Within r2SCAN+SOC, CdHfN$_2$ in R-3m ((0001) in-plane biaxial strain of -1.6%) is found to have a volume per atom of 12.4 Å³/atom.

L12 PtPd3 in Pm-3m was studied in HSE12s, where its calculated band gap E$_g$ equals 0.00 eV.

Within SevenNet-l3i5 (machine-learned potential), K$_4$Pd$_2$S$_5$O in Cm is found to have an isotropic aggregate V$_S$ of 1.612 km s⁻¹ and a Debye temperature Θ$_D$ from the average sound velocity of 192.5 K.

Ir$_2$ZnSi in P4/mmm was studied in PBEsol, where its basal-plane ρλ equals 14.01 10⁻¹⁶ Ω m², its ν (Hill average) equals 0.328, its aggregate compressional wave velocity V$_P$ equals 4.918 km s⁻¹, its isotropic aggregate V$_S$ equals 2.489 km s⁻¹ and its Debye temperature Θ$_D$ from the average sound velocity equals 351.1 K.

Pb$_4$CGe$_3$ in P-4m2 was studied in PET-OMat-S (machine-learned potential) (remark: metallic, and in good metals electrons carry most of the heat; the lattice part leaves out scattering by electrons, so may be too high), where its minimum optical phonon frequency ω$_{min}$ at the Γ point (imaginary modes negative) equals 26.47 cm-1, its average lattice thermal conductivity at room temperature equals 4.196 W/(m·K), its κ$_{lat}$ ⊥ c at room temperature equals 4.324 W/(m·K), its phonon thermal conductivity along the c-axis at room temperature equals 3.939 W/(m·K) and its average lattice thermal conductivity of the isotopically pure crystal at room temperature equals 4.236 W/(m·K).

Cu$_2$HgSnSe$_2$Te$_2$ in Fmm2 (uniaxial ε_[010] = +1%, ε$_⊥$ = 0) was studied in r2SCAN, where its electronic DOS in a window of about ±0.2 eV centered on the Fermi energy equals 0.090 states/eV per atom, its E$_{strained}$ − E$_{unstrained}$ equals 0.732 meV per atom and its uniaxial stress (tension positive) equals 0.827 GPa.

Experimentally, PdCoO2 (delafossite, R-3m) at ambient pressure has a = 2.83, c = 17.743 Å. delafossite PdCoO2 in R-3m (at 2.5 GPa) was studied in r2SCAN, where its a equals 2.813 Å, its lattice constant c equals 17.72 Å, its crystal density equals 8.097 g cm⁻³, its average nearest-neighbor distance equals 1.913 Å, its smallest first-neighbour distance of oxygen equals 1.887 Å and its longest O–neighbour distance in the first coordination sphere equals 1.993 Å.

Within r2SCAN, BaMgCu$_2$P$_2$ in P-3m1 ((11-20) in-plane biaxial strain of -1%) is found to have an ε$_{zz}$ (z normal to the (11-20) plane) of 0.541 %.

Mg$_2$Zn$_4$Se$_5$Te in P3 was studied in SOGGA, where its average ε$_∞$ equals 6.643, its mean long-wavelength refractive index equals 2.577 and its n$_e$ − n$_o$ equals -0.008.

Within rSCAN, B$_3$AlAsSb$_3$ in R3m (remark: doubtful: it includes the strain energy of another functional's geometry) is found to have an E$_f$ of 0.32 eV/atom.

AlSiP in R3m was studied in PBEsol on HSE06 bands + SOC, where its directionally averaged electron mobility at room temperature equals 282.1 cm²/Vs, its basal-plane electron mobility at room temperature equals 351.0 cm²/Vs, its mean mobility of electrons parallel to the strained plane at room temperature equals 247.7 cm²/Vs, its μ$_n$ (300 K, normal to strain plane) equals 351.0 cm²/Vs, its direction-averaged hole drift mobility at room temperature equals 195.0 cm²/Vs and its μ$_h$ in the basal plane at room temperature equals 253.3 cm²/Vs.

CsRbSr$_2$P$_2$ in P4mm was studied in vdW-DF3-opt1, where its calculated band gap E$_g$ equals 1.07 eV.

Within LDA, Sn$_2$Pb$_2$S$_2$TeSe in Pm is found to have a calculated band gap E$_g$ of 0.46 eV.

Within PET-OMat-S (machine-learned potential), FeNi$_4$ in Immm ((100) in-plane biaxial strain of +1.5%) is found to have a volume per atom of 11.2 Å³/atom.

Within PET-OMat-S (machine-learned potential), B$_7$N$_4$P$_3$ in I-4m2 is found to have a bulk modulus B$_0$ of 239 GPa.

ZrTiTa$_4$Mo$_6$ in C2/m (P = 7.5 GPa) was studied in rMS-RPBEl, where its volume per atom equals 16.1 Å³/atom.

Ni$_2$In$_3$ in P-3m1 (uniaxial strain ε = -0.8% along [11-20]) was studied in AM05, where its calculated band gap E$_g$ equals 0.00 eV.

LaAl$_2$SiSn in P3m1 was studied in LDA, where its E$_f$ equals -0.36 eV/atom.

Within BEEF-vdW, PtZn$_2$Al in P6$_3$/mmc is found to have an E$_f$ of -0.48 eV/atom.

Within PBEsol, HfRu$_3$B in Pm-3m (remark: without LO-TO splitting) is found to have an ω$_{max}$(Γ) of 655 cm-1.

Within HSE06, zinc-blende cobalt mononitride (P = 6 GPa) is found to have a calculated band gap E$_g$ of 0.00 eV.

Within LDA, WMoPt$_2$ in P4/mmm is found to have an electronic DOS in a window of about ±0.2 eV centered on the Fermi energy of 0.840 states/eV per atom and a mean magnitude of the group velocity on the Fermi surface of 4.262 10⁵ m/s.

Cs$_2$ScInBr$_6$ in R-3 was studied in PBEsol, where its minimum optical phonon frequency ω$_{min}$ at the Γ point (imaginary modes negative) equals 16.09 cm-1, its average ε$_∞$ equals 4.069 and its mean long-wavelength refractive index equals 2.017.

Au3VSSe3 in R3m was studied in PET-OMAD-S+D3(BJ) (machine-learned potential), where its VRH shear modulus G equals 18.08 GPa, its VRH Young's modulus equals 47.16 GPa, its elastic tensor component C$_{11}$ equals 61.47 GPa, its elastic tensor component C$_{12}$ equals 25.99 GPa, its elastic tensor component C$_{13}$ equals 31.75 GPa and its elastic tensor component C$_{33}$ equals 59.99 GPa.

Within PBEsol, RbNaNb$_2$O$_6$ in Pm (remark: doubtful: it relaxed to a cell whose proportions differ from the given one's by over 8%) is found to have an effective mass of electrons of 0.41 m0.

calcium disulfide in I4/mcm (in the unit cell of BaS$_2$) was studied in HSE06+BSE, where its binding energy of the first direct exciton equals 0.500 eV and its lowest bright exciton energy equals 2.300 eV.

YHf$_2$N$_3$ in P-3m1 was studied in HSE06, where its elastic tensor component C$_{33}$ equals 455.7 GPa, its elastic tensor component C$_{44}$ equals 188.2 GPa, its ν (Hill average) equals 0.213, its aggregate compressional wave velocity V$_P$ equals 6.590 km s⁻¹, its isotropic aggregate V$_S$ equals 3.979 km s⁻¹ and its Debye temperature Θ$_D$ from the average sound velocity equals 566.5 K.

In$_3$AuSb$_4$ in I-42m was studied in MS-PBEl, where its electronic DOS in a window of about ±0.2 eV centered on the Fermi energy equals 0.513 states/eV per atom.

BaPb$_3$O$_4$ in I4mm (uniaxial ε_[100] = +1.5%, ε$_⊥$ = 0) was studied in r2SCAN, where its total (electronic + ionic) dielectric constant equals 16.9.

NaK$_2$TlBr$_4$ in Cmmm was studied in MACE-MPA-0 (machine-learned potential), where its bulk modulus B$_0$ equals 16 GPa.

tetradymite-type Bi2Te2Se in R-3m was studied in rVV10, where its minimum optical phonon frequency ω$_{min}$ at the Γ point (imaginary modes negative) equals 36.76 cm-1.

Within HSE12, YSc$_2$InN in P4/mmm (uniaxial ε_[110] = +1.5%, ε$_⊥$ = 0) is found to have a calculated band gap E$_g$ of 0.00 eV.